Computed values

PBEsol run on alpha-Ti3O5, (0 0 1) slab, slab thickness = 9.9 Å finished: E_vac − E_F = 3.18 eV
PBEsol run on CeCu2Ge2 (I4/mmm), (100) surface, 6.2 Å film finished: E_vac − E_F = 4.01 eV